Computed values

We ran hybrid DFT (HSE06) on chalcopyrite GaAs0.5P0.5 (102) (I-42d) (terminated by Ga2AsP over Ga2AsP, from the bulk band edges) and found that its ionization potential is 5.51 eV. When SrCu2O2 (101) (I4_1/amd) (terminated by a half-occupied layer of Cu over SrO, from the bulk band edges) is calculated with DFT (r2SCAN), the ionization potential is 3.16 eV.